Computed values

compound & symmetry & theory & result \\
\hline
calcium rhodium germanide (Ca$_{3}$Rh$_{4}$Ge$_{4}$) & Immm & r2SCAN meta-GGA & computed E$_{g}$ 0.0 eV \\
strontium niobium oxide (Sr$_{5}$Nb$_{4}$O$_{15}$) & P$\bar{3}$c1 & r²SCAN+rVV10 & G 68 GPa; Young's modulus (Y) 176 GPa \\